DFT results

## LiNbO3-type FeInO3 in #161
r2SCAN meta-GGA results
spin-spiral energy gain over the lowest collinear state: 0.0 meV per magnetic atom
proportion of the spin-twist energy penalty cancelled by competing interactions: 20 %
spin-spiral turn angle between the closest neighbors that turn, measured from collinear alignment: 0.00 deg
twist rate of the spin spiral: 0 ° per nm

## MnCoAl2 in #139
r2SCAN meta-GGA results
spin-spiral energy gain over the lowest collinear state: 0.0 meV per magnetic atom
twist rate of the spin spiral: 0 ° per nm
spin-spiral turn angle between the closest neighbors that turn, measured from collinear alignment: 0.00 deg
proportion of the spin-twist energy penalty cancelled by competing interactions: 50 %

## Na2CuO2 in #71
r2SCAN+U results
spin-spiral energy gain over the lowest collinear state: 0.5 meV per magnetic atom
twist rate of the spin spiral: 346 ° per nm
modulation period of the spiral spin structure: 10 Å
spin-spiral turn angle between the closest neighbors that turn, measured from collinear alignment: 78 deg

## CaMg7V6O14 in #148
r2SCAN+U results
spin-spiral energy gain over the lowest collinear state: 5.4 meV per magnetic atom
twist rate of the spin spiral: 315 ° per nm
modulation period of the spiral spin structure: 11 Å
spin-spiral turn angle between the closest neighbors that turn, measured from collinear alignment: 79 deg

## Nb3VSe8 in R3m
r2SCAN+rVV10 results
spin-spiral energy gain over the lowest collinear state: 0.0 meV per magnetic atom
twist rate of the spin spiral: 0 ° per nm
spin-spiral turn angle between the closest neighbors that turn, measured from collinear alignment: 0.00 deg

## Ba4CaScRuMoO12 in Pmmn
r2SCAN+U+rVV10 results
spin-spiral energy gain over the lowest collinear state: 2.9 meV per magnetic atom
twist rate of the spin spiral: 194 ° per nm
modulation period of the spiral spin structure: 19 Å
spin-spiral turn angle between the closest neighbors that turn, measured from collinear alignment: 67 deg

## Mg3NiO4 in #221
r2SCAN+U results
spin-spiral energy gain over the lowest collinear state: 0.0 meV per magnetic atom
proportion of the spin-twist energy penalty cancelled by competing interactions: 15 %
spin-spiral turn angle between the closest neighbors that turn, measured from collinear alignment: 0.00 deg
twist rate of the spin spiral: 0 ° per nm

## Zn5FeScO8 in #160
r2SCAN+U results
spin-spiral energy gain over the lowest collinear state: 14.8 meV per magnetic atom